Relaxed structures from a DFT study of Nb on Si's site at the 90° Shockley partial in Si (Fd-3m)

They can include metastable forms and reference structures, such as a clean host or a free molecule. Learned potentials proposed many of the starting structures, and made any amorphous part.

The defect in the dipole's cell (NbSi575, net moment 1 μB), relaxed in r2SCAN:
576
Lattice="18.8602 -18.9094 0.0129 21.0645 18.9094 -0.0214 0 0 15.3992" pbc="T T T"
Si 21.823 -15.351 0.014
Si 21.733 -12.994 0.01
Si 17.259 -12.245 0.008
Si 23.918 -12.16 0.012
Si 10.542 -9.887 0.008
Si 17.245 -9.872 0.009
Si 23.9 -9.818 0.011
Si 19.474 -9.072 0.011
Si 19.516 -6.708 0.014
Si 26.137 -6.694 0.009
Si 8.262 -5.888 0.006
Si 15.07 -5.91 0.005
Si 21.746 -5.908 0.014
Si 28.35 -5.936 0.032
Si 15.173 -3.541 0.007
Si 21.857 -3.549 0.018
Si 3.683 -2.758 0.012
Si 17.448 -2.764 0.01
Si 24.092 -2.751 0.018
Si 17.744 -0.412 0.019
Si 24.348 -0.4 0.012
Si 1.081 0.39 0.011
Si 19.983 0.397 0.006
Si 26.604 0.382 -0.007
Si 33.953 2.542 -0.002
Si 20.251 2.749 0.013
Si 26.956 2.727 0.016
Si 7.339 2.793 0
Si 13.742 2.895 0.019
Si 22.498 3.548 0.017
Si 15.951 3.604 0.011
Si 29.325 5.839 0.027
Si 16.012 5.94 0.009
Si 22.607 5.906 0.009
Si 31.58 6.611 -0.001
Si 18.219 6.72 0.004
Si 24.849 6.687 0.014
Si 11.647 9.078 -0.012
Si 18.241 9.07 -0.002
Si 24.886 9.051 0.003
Si 13.854 9.837 0.018
Si 27.122 9.83 0.01
Si 20.452 9.852 -0.004
Si 13.84 12.171 0.04
Si 20.421 12.205 -0.014
Si 27.103 12.205 -0.005
Si 22.63 12.995 -0.012
Si 22.539 15.353 -0.018
Si 28.41 -3.599 0.064
Si 30.616 -2.875 0.119
Si 3.349 -0.399 0.07
Si 7.632 0.429 0.068
Si 29.267 3.451 0.07
Si 13.353 0.611 0.267
Si 31.113 -0.616 0.529
Si 11.138 0.616 1.258
Si 33.34 -0.611 1.637
Si 11.725 -3.432 1.805
Si 10.576 2.869 1.761
Si 16.298 -16.171 1.917
Si 18.503 -15.36 1.927
Si 18.409 -13.004 1.93
Si 25.021 -12.958 1.922
Si 13.881 -12.286 1.927
Si 20.618 -12.207 1.932
Si 13.887 -9.888 1.923
Si 20.592 -9.85 1.933
Si 27.187 -9.816 1.91
Si 9.428 -9.054 1.937
Si 16.126 -9.081 1.936
Si 29.406 -9.095 1.929
Si 22.801 -9.045 1.936
Si 29.408 -6.777 1.94
Si 16.167 -6.701 1.941
Si 22.835 -6.695 1.939
Si 9.437 -6.646 1.925
Si 18.415 -5.917 1.941
Si 25.051 -5.91 1.933
Si 11.69 -5.835 1.867
Si 18.523 -3.552 1.948
Si 25.141 -3.558 1.944
Si 4.838 -3.534 1.941
Si 33.753 -2.897 1.903
Si 20.774 -2.754 1.943
Si 14.064 -2.708 1.911
Si 21.013 -0.397 1.95
Si 27.578 -0.424 1.936
Si 23.263 0.405 1.931
Si 37.702 0.387 1.881
Si 4.072 2.759 1.928
Si 16.964 2.751 1.94
Si 23.589 2.752 1.944
Si 32.701 3.341 1.907
Si 19.187 3.549 1.941
Si 6.224 3.608 1.903
Si 12.71 3.733 1.923
Si 32.706 5.764 1.909
Si 19.29 5.906 1.93
Si 25.962 5.89 1.941
Si 12.732 6.042 1.93
Si 14.948 6.741 1.933
Si 21.514 6.7 1.933
Si 8.339 6.77 1.863
Si 28.257 9.036 1.937
Si 14.954 9.069 1.937
Si 21.551 9.059 1.924
Si 17.144 9.877 1.913
Si 23.775 9.85 1.926
Si 17.104 12.23 1.892
Si 23.756 12.214 1.917
Si 19.31 12.985 1.913
Si 25.98 13.01 1.921
Si 19.214 15.329 1.898
Si 21.397 16.14 1.902
Si 21.079 18.496 1.904
Si 31.601 -6.011 2.003
Si 27.355 -2.783 1.971
Si 7.063 -2.708 1.953
Si 14.534 -0.377 2.014
Si 4.481 0.413 1.991
Si 16.754 0.396 1.969
Si 30.355 2.629 2.017
Si 25.872 3.522 1.957
Si 28.226 6.641 1.966
Si 31.583 -3.688 2.062
Si 6.795 -0.34 2.102
Si 29.802 0.316 2.25
Si 11.239 -0.345 3.466
Si 34.273 0.334 3.635
Si 9.464 3.684 3.696
Si 15.058 -13.025 3.848
Si 26.087 -9.07 3.843
Si 12.775 -9.047 3.841
Si 12.795 -6.645 3.822
Si 10.666 -2.654 3.754
Si 36.576 -0.431 3.753
Si 1.102 0.401 3.826
Si 26.515 0.372 3.839
Si 33.979 2.689 3.808
Si 13.682 2.783 3.831
Si 36.201 3.519 3.818
Si 9.446 6.009 3.766
Si 31.601 6.617 3.844
Si 18.2 6.698 3.85
Si 18.23 9.052 3.836
Si 20.442 9.838 3.848
Si 20.415 12.191 3.837
Si 27.146 12.257 3.843
Si 16.022 12.957 3.848
Si 22.621 12.987 3.838
Si 22.524 15.342 3.826
Si 18.112 16.135 3.819
Si 19.635 -16.152 3.855
Si 21.822 -15.347 3.862
Si 21.726 -12.996 3.859
Si 17.281 -12.225 3.855
Si 23.919 -12.196 3.857
Si 10.546 -9.886 3.856
Si 17.26 -9.859 3.857
Si 23.887 -9.853 3.858
Si 19.485 -9.067 3.859
Si 19.524 -6.706 3.862
Si 26.094 -6.742 3.857
Si 28.309 -6.04 3.858
Si 15.058 -5.88 3.865
Si 21.748 -5.907 3.864
Si 8.326 -5.81 3.861
Si 28.332 -3.733 3.871
Si 21.853 -3.55 3.866
Si 34.818 -3.613 3.859
Si 15.134 -3.501 3.874
Si 8.316 -3.393 3.852
Si 3.659 -2.766 3.854
Si 24.08 -2.758 3.866
Si 17.428 -2.749 3.876
Si 3.336 -0.406 3.858
Si 17.717 -0.397 3.941
Si 24.295 -0.403 3.86
Si 13.437 0.423 3.907
Si 19.981 0.401 3.908
Si 26.969 2.703 3.893
Si 20.257 2.754 3.871
Si 7.29 2.892 3.856
Si 15.9 3.549 3.86
Si 22.504 3.55 3.869
Si 29.344 5.818 3.906
Si 15.99 5.901 3.856
Si 22.614 5.913 3.859
Si 24.858 6.7 3.861
Si 11.639 6.772 3.854
Si 11.638 9.092 3.861
Si 24.901 9.072 3.851
Si 13.857 9.813 3.869
Si 27.143 9.867 3.854
Si 13.846 12.134 3.89
Si 30.473 -2.885 3.996
Si 29.306 3.419 3.965
Si 7.703 0.602 4.12
Si 29.918 -0.631 4.465
Si 9.908 0.606 5.124
Si 27.731 -0.607 5.562
Si 33.442 -0.431 5.65
Si 10.442 2.852 5.629
Si 11.717 -3.442 5.74
Si 37.708 0.389 5.673
Si 8.351 6.749 5.717
Si 19.227 15.338 5.744
Si 21.11 18.506 5.723
Si 16.293 -16.166 5.771
Si 18.5 -15.364 5.782
Si 18.407 -13.005 5.785
Si 25.016 -12.945 5.797
Si 13.937 -12.218 5.775
Si 20.616 -12.212 5.787
Si 20.586 -9.856 5.788
Si 13.915 -9.842 5.767
Si 27.192 -9.827 5.764
Si 9.431 -9.059 5.785
Si 16.151 -9.056 5.781
Si 22.795 -9.06 5.784
Si 29.398 -9.064 5.796
Si 9.438 -6.655 5.783
Si 16.186 -6.688 5.781
Si 22.822 -6.712 5.79
Si 29.401 -6.742 5.804
Si 31.61 -6.013 5.823
Si 18.431 -5.91 5.788
Si 25.034 -5.939 5.785
Si 11.686 -5.842 5.763
Si 18.542 -3.55 5.79
Si 25.103 -3.602 5.793
Si 4.819 -3.548 5.774
Si 27.314 -2.89 5.781
Si 20.792 -2.75 5.796
Si 33.712 -2.794 5.76
Si 7.031 -2.711 5.768
Si 14.025 -2.701 5.824
Si 21.077 -0.4 5.816
Si 4.314 0.406 5.815
Si 23.321 0.403 5.814
Si 16.948 2.749 5.793
Si 4.069 2.77 5.778
Si 23.594 2.755 5.796
Si 19.177 3.549 5.791
Si 25.865 3.532 5.797
Si 32.853 3.5 5.77
Si 6.227 3.629 5.799
Si 12.654 3.584 5.758
Si 12.698 5.931 5.766
Si 19.281 5.912 5.783
Si 25.964 5.898 5.787
Si 32.781 5.871 5.765
Si 14.914 6.687 5.78
Si 21.511 6.694 5.783
Si 28.221 6.666 5.801
Si 14.94 9.023 5.785
Si 21.547 9.053 5.775
Si 28.254 9.051 5.781
Si 17.144 9.815 5.769
Si 23.771 9.843 5.775
Si 17.127 12.154 5.756
Si 23.747 12.206 5.765
Si 19.311 12.983 5.759
Si 25.97 12.998 5.765
Si 21.412 16.144 5.751
Si 31.591 -3.692 5.863
Si 6.526 -0.375 5.88
Si 16.594 0.404 5.866
Si 30.628 2.678 5.859
Si 14.27 -0.338 5.957
Si 31.261 0.373 6.062
Si 9.816 -0.375 7.309
Si 34.547 0.371 7.527
Si 10.413 -2.686 7.596
Si 36.743 -0.423 7.628
Si 26.831 0.334 7.607
Si 9.46 3.678 7.589
Si 9.437 6.002 7.645
Si 19.628 -16.156 7.713
Si 21.818 -15.352 7.717
Si 15.067 -13.01 7.707
Si 21.731 -12.994 7.714
Si 17.288 -12.211 7.713
Si 23.916 -12.161 7.715
Si 10.551 -9.879 7.714
Si 17.263 -9.845 7.712
Si 23.898 -9.819 7.713
Si 12.787 -9.066 7.696
Si 19.489 -9.056 7.715
Si 26.105 -9.035 7.691
Si 12.819 -6.678 7.676
Si 19.528 -6.694 7.718
Si 26.134 -6.694 7.709
Si 8.262 -5.889 7.706
Si 15.076 -5.904 7.709
Si 21.758 -5.899 7.719
Si 28.347 -5.931 7.728
Si 28.403 -3.588 7.735
Si 34.832 -3.643 7.651
Si 8.19 -3.514 7.696
Si 15.178 -3.536 7.711
Si 21.871 -3.538 7.724
Si 3.679 -2.756 7.714
Si 17.455 -2.76 7.717
Si 24.109 -2.746 7.721
Si 17.759 -0.41 7.732
Si 24.496 -0.407 7.679
Si 1.074 0.392 7.72
Si 20.006 0.397 7.728
Si 27.025 2.699 7.678
Si 34.013 2.689 7.696
Si 7.335 2.791 7.7
Si 20.255 2.751 7.716
Si 13.74 2.895 7.721
Si 29.328 3.44 7.718
Si 22.503 3.544 7.718
Si 36.219 3.536 7.693
Si 15.948 3.606 7.714
Si 29.356 5.833 7.707
Si 16.01 5.942 7.712
Si 22.609 5.903 7.71
Si 31.609 6.626 7.694
Si 11.64 6.747 7.687
Si 18.215 6.726 7.712
Si 24.851 6.684 7.71
Si 11.64 9.072 7.696
Si 18.237 9.076 7.712
Si 24.886 9.05 7.702
Si 13.856 9.805 7.709
Si 27.122 9.834 7.705
Si 20.45 9.853 7.698
Si 13.846 12.129 7.722
Si 20.419 12.206 7.69
Si 27.102 12.208 7.694
Si 16.031 12.936 7.67
Si 22.627 12.999 7.691
Si 22.535 15.357 7.686
Si 18.123 16.124 7.663
Si 30.621 -2.875 7.821
Si 3.344 -0.398 7.775
Si 7.63 0.427 7.768
Si 13.348 0.611 7.969
Si 31.179 -0.62 8.203
Si 11.134 0.616 8.958
Si 33.363 -0.635 9.242
Si 11.724 -3.432 9.507
Si 10.574 2.869 9.461
Si 16.3 -16.173 9.636
Si 18.504 -15.359 9.642
Si 18.411 -13.003 9.638
Si 25.021 -12.955 9.625
Si 13.89 -12.279 9.633
Si 20.621 -12.203 9.639
Si 13.892 -9.883 9.629
Si 20.598 -9.846 9.638
Si 27.188 -9.81 9.614
Si 9.43 -9.054 9.639
Si 16.131 -9.076 9.64
Si 29.401 -9.077 9.635
Si 22.808 -9.037 9.641
Si 29.407 -6.754 9.646
Si 16.173 -6.696 9.645
Si 22.85 -6.685 9.643
Si 9.438 -6.646 9.628
Si 18.422 -5.912 9.645
Si 25.068 -5.895 9.639
Si 11.69 -5.834 9.569
Si 4.836 -3.534 9.642
Si 25.172 -3.542 9.647
Si 33.79 -2.91 9.593
Si 14.062 -2.707 9.613
Si 20.793 -2.749 9.65
Si 21.096 -0.399 9.649
Si 23.394 0.387 9.624
Si 37.687 0.383 9.6
Si 23.618 2.743 9.631
Si 4.072 2.761 9.63
Si 16.963 2.754 9.642
Si 32.721 3.345 9.629
Si 25.9 3.498 9.618
Si 6.223 3.611 9.605
Si 19.187 3.551 9.641
Si 12.708 3.733 9.625
Si 32.72 5.768 9.617
Si 19.289 5.908 9.633
Si 25.976 5.874 9.623
Si 12.731 6.043 9.634
Si 28.233 6.643 9.637
Si 14.947 6.743 9.637
Si 21.513 6.701 9.631
Si 8.339 6.775 9.567
Si 28.259 9.037 9.626
Si 14.953 9.071 9.643
Si 21.55 9.06 9.625
Si 17.141 9.882 9.638
Si 23.775 9.85 9.623
Si 17.101 12.236 9.644
Si 23.754 12.214 9.618
Si 19.307 12.99 9.614
Si 25.979 13.01 9.62
Si 19.208 15.335 9.604
Si 21.393 16.143 9.609
Si 21.069 18.498 9.617
Si 31.621 -6.058 9.679
Si 31.638 -3.754 9.714
Si 18.536 -3.546 9.653
Si 27.394 -2.765 9.666
Si 7.061 -2.708 9.652
Si 14.531 -0.377 9.714
Si 27.72 -0.423 9.659
Si 4.48 0.414 9.693
Si 16.749 0.398 9.669
Si 30.383 2.651 9.687
Si 6.794 -0.34 9.803
Si 29.952 0.33 9.908
Si 11.236 -0.344 11.165
Si 34.139 0.127 11.363
Si 9.466 3.689 11.396
Si 12.772 -9.052 11.544
Si 26.108 -9.034 11.547
Si 12.794 -6.647 11.525
Si 10.663 -2.653 11.454
Si 36.525 -0.445 11.465
Si 1.104 0.4 11.531
Si 33.926 2.543 11.529
Si 13.682 2.783 11.53
Si 36.158 3.443 11.545
Si 9.449 6.015 11.467
Si 31.59 6.608 11.538
Si 24.864 6.69 11.545
Si 18.229 9.053 11.549
Si 24.904 9.065 11.543
Si 20.441 9.841 11.548
Si 27.145 9.862 11.548
Si 20.412 12.196 11.54
Si 27.146 12.253 11.541
Si 22.619 12.986 11.539
Si 22.521 15.341 11.53
Si 18.1 16.135 11.525
Si 19.644 -16.151 11.561
Si 21.83 -15.34 11.566
Si 15.025 -13.083 11.554
Si 21.735 -12.987 11.562
Si 17.256 -12.254 11.56
Si 23.929 -12.18 11.56
Si 10.546 -9.89 11.561
Si 17.249 -9.88 11.56
Si 23.906 -9.831 11.561
Si 19.479 -9.075 11.561
Si 19.528 -6.71 11.564
Si 26.137 -6.695 11.563
Si 15.056 -5.883 11.566
Si 21.757 -5.902 11.566
Si 28.35 -5.945 11.572
Si 8.324 -5.809 11.56
Si 28.422 -3.611 11.579
Si 15.133 -3.503 11.574
Si 21.879 -3.543 11.571
Si 34.759 -3.491 11.647
Si 8.314 -3.392 11.551
Si 30.623 -2.886 11.64
Si 3.657 -2.767 11.556
Si 17.427 -2.749 11.574
Si 24.118 -2.744 11.574
Si 3.336 -0.407 11.561
Si 17.727 -0.398 11.628
Si 24.42 -0.398 11.592
Si 13.432 0.424 11.605
Si 19.998 0.397 11.583
Si 26.694 0.382 11.598
Si 26.972 2.73 11.581
Si 20.266 2.751 11.562
Si 7.293 2.895 11.556
Si 22.515 3.544 11.553
Si 29.275 3.462 11.607
Si 15.898 3.554 11.561
Si 29.332 5.844 11.587
Si 15.989 5.907 11.56
Si 22.619 5.908 11.551
Si 18.2 6.699 11.555
Si 11.641 6.784 11.555
Si 11.642 9.106 11.562
Si 13.861 9.827 11.575
Si 13.853 12.15 11.601
Si 15.998 13.045 11.579
Si 31.04 -0.594 11.785
Si 7.706 0.604 11.82
Si 9.909 0.608 12.824
Si 10.444 2.854 13.328
Si 11.714 -3.442 13.438
Si 37.692 0.36 13.365
Nb 32.716 0.521 13.414
Si 8.36 6.763 13.416
Si 19.217 15.339 13.449
Si 21.104 18.5 13.423
Si 16.296 -16.2 13.472
Si 18.499 -15.372 13.483
Si 18.403 -13.014 13.485
Si 25.026 -12.936 13.496
Si 13.884 -12.294 13.476
Si 20.615 -12.21 13.486
Si 13.885 -9.892 13.466
Si 20.592 -9.851 13.487
Si 27.208 -9.809 13.463
Si 9.425 -9.059 13.484
Si 16.126 -9.09 13.48
Si 22.804 -9.043 13.484
Si 29.412 -9.029 13.493
Si 9.435 -6.655 13.481
Si 16.172 -6.711 13.479
Si 22.846 -6.689 13.49
Si 29.431 -6.697 13.504
Si 31.642 -5.95 13.532
Si 18.42 -5.924 13.484
Si 25.065 -5.896 13.488
Si 11.683 -5.842 13.461
Si 4.821 -3.551 13.473
Si 18.536 -3.56 13.485
Si 25.172 -3.545 13.501
Si 20.788 -2.756 13.488
Si 27.41 -2.798 13.516
Si 7.031 -2.71 13.466
Si 14.023 -2.702 13.521
Si 33.651 -2.354 13.476
Si 27.764 -0.466 13.545
Si 21.068 -0.403 13.495
Si 4.32 0.408 13.512
Si 23.307 0.406 13.486
Si 30.388 2.605 13.548
Si 16.951 2.748 13.488
Si 4.079 2.774 13.478
Si 23.587 2.757 13.49
Si 32.749 3.343 13.477
Si 19.183 3.543 13.482
Si 25.855 3.54 13.493
Si 6.235 3.636 13.499
Si 12.656 3.587 13.457
Si 32.703 5.78 13.468
Si 12.701 5.934 13.463
Si 19.287 5.905 13.478
Si 25.955 5.903 13.484
Si 14.914 6.699 13.485
Si 21.515 6.692 13.476
Si 28.212 6.667 13.5
Si 14.937 9.038 13.495
Si 21.55 9.052 13.471
Si 28.25 9.05 13.48
Si 17.137 9.84 13.472
Si 23.775 9.838 13.47
Si 17.107 12.187 13.461
Si 23.75 12.201 13.462
Si 19.304 12.987 13.461
Si 25.972 12.994 13.464
Si 21.405 16.14 13.455
Si 31.688 -3.614 13.571
Si 6.529 -0.375 13.578
Si 16.592 0.404 13.552
Si 14.268 -0.338 13.65
Si 30.064 0.258 13.82
Si 9.818 -0.374 15.009
Si 34.49 0.181 15.206
Si 34.753 -3.524 15.284
Si 10.413 -2.685 15.295
Si 36.738 -0.45 15.322
Si 9.464 3.68 15.287
Si 9.442 6.005 15.342
Si 19.636 -16.159 15.408
Si 15.03 -13.07 15.402
Si 12.777 -9.076 15.392
Si 26.107 -9.033 15.388
Si 12.814 -6.685 15.371
Si 8.19 -3.513 15.394
Si 36.168 3.459 15.365
Si 11.645 6.752 15.381
Si 16.006 13.023 15.352
Si 18.101 16.108 15.373
